Simulation summary

compound; space group; method; volume [Å^3/atom]
Li5PTe; P4/mmm; MACE-MPA-0 (machine-learned potential); 17
HfSe3TeZr; P3m1; r2SCAN+D3(BJ); 27